{"compound": "bare C54 TiSi2(001) surface", "system": "reaction SiMe3(NMe2) → C5H14NSi* + H* (by C-H scission; SiMe3(NMe2) = (dimethylamino)trimethylsilane), lateral cell area 1.57 nm², under 10 Pa of gas", "method": "transition-state theory on r2SCAN+rVV10", "remark": "this method missed its lab check on sticking probabilities; the slab has a lower form", "log10 of the reaction probability per collision (250 °C)": -3.9}
{"compound": "NH2/NH-terminated β-Si3N4(0001) (6.0 NH2 nm⁻², 6.0 NH nm⁻²)", "system": "band of the Si-N stretch of NH2 bonded to Hf and Si (mixed with the motion of the slab's own bonds; one mode per cell) at the reacting site after the step N-H* + Hf(NEtMe)4 → N-Hf(NEtMe)3* + HNEtMe, simulation cell of 1.5 nm²", "method": "rev-vdW-DF2", "remark": "such values missed their lab check in r2SCAN+rVV10; the product may have lower forms", "harmonic wavenumber [cm-1]": 772}
{"compound": "pristine amorphous Al2O3", "system": "reaction O-[C4H12NSi]* + HfCl4 → O-HfCl3* + [C4H12NSi]Cl* at a full inhibitor layer of (dimethylamino)trimethylsilane (bound by SiMe3(NMe2) → SiC4H12N* + CH3*; 0.9 per nm²), lateral cell area 1.11 nm², under 10 Pa of gas", "method": "transition-state theory on optB88-vdW//r2SCAN+rVV10", "remark": "not checked against measurements; from a constrained structure, not a true saddle; one patch of a glass that a learned potential made; with estimated vibrations", "log10 of the rate constant of the reaction from the adsorbed state in s⁻¹ (250 °C)": -10.5}
{"compound": "amorphous HfO2 surface with an OH density of 6.7 nm⁻²", "system": "reaction O-[C6H11]* + HfCp(NMe2)3 → O-Hf(C5H5)(NMe2)2* + [C6H11]NMe2 (HfCp(NMe2)3 = (cyclopentadienyl)tris(dimethylamido)hafnium) at a full inhibitor layer of 3-hexyne (bound by hexyne + H* → C6H11*; 2.5 per nm²), supercell area of 1.19 nm²", "method": "r2SCAN+rVV10", "remark": "an unconfirmed saddle; one patch of a glass that a learned potential made", "Bader charge of the reacting O atom at the transition state [e]": -1.27, "Bader charge of the reacting C atom at the transition state [e]": 0.61, "Bader charge of the reacting Hf atom at the transition state [e]": 2.44, "Bader charge of the reacting N atom at the transition state [e]": -1.09}
{"compound": "a-In–Ga–Zn–O with cation ratio In:Ga:Zn = 1:3:2", "system": "Ga atom (bonded to 4 O; 3.08 Å from the defect) at an O vacancy holding one H (charge -1; as H on metal; the missing O was bonded to 2 Ga and 1 Zn; nearest metals Zn at 1.9 Å, Ga at 2.0 Å, Ga at 2.7 Å, Ga at 3.2 Å and In at 3.4 Å)", "method": "DFT (r2SCAN)", "remark": "not checked against measurements; a learned potential made the glass; metals trap two of the electrons, and in HSE06 such forms are almost never as stable as charge +1; without the cell's charged background, about 0.2 eV higher per unit of positive charge; with the core hole its sign may differ", "initial-state Ga 1s binding-energy shift (relative to its element's mean in the defect-free film) [eV]": -0.05, "initial-state Ga 1s binding-energy shift (relative to the same atom without the defect) [eV]": 0.04}
{"compound": "sinoite (disilicon dinitride oxide)", "system": "Al substitutional on Si (AlSi)", "method": "DD-RSH-CAM", "remark": "a lower state may be missing; this method missed its lab check on levels", "zero phonon line (electron capture at charge 0) [eV]": 6.27, "relaxation energy (electron capture at charge 0) [eV]": 1.28, "mean phonon energy (electron capture at charge 0) [meV]": 97, "lower bound on the Huang Rhys factor (electron capture at charge 0)": 13.2, "classical barrier to nonradiative capture (electron capture at charge 0) [eV]": 4.90, "emission peak if radiative (electron capture at charge 0) [eV]": 5.00}
{"compound": "gas-phase electron–SiHFBrI collision process yielding the SiHFBr⁺ fragment ion, a neutral I atom and 2 free electrons", "method": "B2GP-PLYP-D3(BJ)//ωB97X-D3(BJ)", "remark": "not checked against measurements", "thermochemical threshold energy at 0 K [eV]": 11.07}
{"compound": "am-SiO2 with a surface concentration of 4.1 Si-CH3 moieties per nm²", "system": "N atom (bonded to 3 C; one of 2 alike) of intact adsorbed 1,3-dimethylimidazol-2-ylidene, adsorbate coverage of 0.69 per nm²", "method": "r2SCAN on r2SCAN+rVV10 geometries", "remark": "one small patch, and a learned potential made the glass", "Bader charge of N (ground state) [e]": -1.32, "Bader charge of N (with the core hole, counting its charge) [e]": -1.21, "adsorbate's gain of Bader electrons with the core hole (which overstates the charge transfer)": 0.16}
{"compound": "unpassivated clean AlN(10-10) surface", "system": "reaction GaCl3(g) → GaCl2* + Cl* (dissociative adsorption; GaCl2 goes to the N atom and Cl to the Al atom) at two bonded surface atoms (bare Al and bare N), surface supercell of 1.23 nm²", "method": "HSE06-D3(BJ)//r2SCAN+rVV10", "remark": "r2SCAN+rVV10 missed its lab check on barriers; a higher saddle may lie on the way; the saddle covers only a later part of the step; the saddle may be that of another motion", "activation barrier (from the adsorbed state) [eV]": 0.12, "transition-state energy (relative to the separated reactants) [eV]": -4.13, "reverse barrier [eV]": 0.25}
{"compound": "Σ31 (7-32)[11-2] symmetric tilt grain boundary in bcc Ta", "method": "DFT (PBEsol)", "remark": "not checked against measurements", "work of separation [J/m²]": 4.62}
{"compound": "monoclinic ZrO2", "space_group": "P21/c", "system": "Os on Zr's site, net spin 0 μB at charge -2 and 1 μB at charge -3, in a metastable form at charge -2", "method": "DFT (r2SCAN)", "remark": "a lower electronic state was found; one charge is never the lowest (negative U)", "mass-weighted displacement ΔQ between the charge states (-2/-3) [amu^½ Å]": 1.89, "largest displacement of an atom between the charge states (-2/-3) [Å]": 0.19}
{"compound": "near-interfacial V_O in an amorphous Al2O3/In3GaZn2O8 bilayer, both layers amorphous", "system": "a-Al2O3 side, 1.4 Å from interface 2, site with 3 Al nearest neighbors, Fermi level at the valence band maximum of a-In3GaZn2O8, O2 molecule reference", "method": "HISS", "remark": "one site in one model; a nearby site is lower; a lower state of another sort isn't counted; includes a wider rearrangement of the stack; a lower structure may be missing; not checked against measurements", "formation energy (charge +2) [eV]": -0.70}
{"compound": "gas-phase reaction between MoOCl4 and BCl3 yielding the addition product Mo(BCl2O)Cl5", "method": "ωB97X-D3(BJ)", "transition-state entropy at 298 K and 1 bar (relative to the separated reactants, singlet path, step 2 of 2) [J/(mol K)]": -177.3, "zero-point contribution to the transition-state enthalpy (relative to the separated reactants, singlet path, step 2 of 2) [kJ/mol]": 2.9}
{"compound": "beta-gallia", "space_group": "C2/m", "system": "Cu interstitial (Cu_i)", "method": "hybrid DFT (HSE06)", "remark": "a lower state may be missing; this method missed its lab check on levels", "zero phonon line (electron capture at charge +2) [eV]": 2.83, "relaxation energy (electron capture at charge +2) [eV]": 1.24, "mean phonon energy (electron capture at charge +2) [meV]": 60, "lower bound on the Huang Rhys factor (electron capture at charge +2)": 20.6, "classical barrier to nonradiative capture (electron capture at charge +2) [eV]": 0.51, "emission peak if radiative (electron capture at charge +2) [eV]": 1.59}
{"compound": "aqueous [Ag(NH3)(H2O)3]⁺", "system": "roughly tetrahedral, singlet", "method": "B3LYP-D4/C-PCM with no outer waters", "bond length from Ag to ammonia [Å]": 2.203, "shortest bond length from Ag to water [Å]": 2.470, "longest bond length from Ag to water [Å]": 2.553}
{"compound": "gaseous Al(allyl)Me2⁻", "system": "doublet, anion of: (allyl)dimethylaluminium", "method": "ωB97X-D3(BJ)", "remark": "the ion is at best metastable", "Hirshfeld charge on the Al atom [e]": 0.41, "Hirshfeld charge on the allyl ligand [e]": -0.76, "Hirshfeld charge on each methyl ligand [e]": -0.33, "Hirshfeld spin population on the Al atom": 0.09, "Hirshfeld spin population on the allyl ligand": 0.87, "Hirshfeld spin population on each methyl ligand": 0.01}